DFT (r2SCAN) predicts that Li4PdN2 (Immm) has a formation energy of -0.27 eV/atom. hybrid DFT (HSE06) predicts that KAgPdBr6 (P21) has a calculated band gap Eg of 1.54 eV.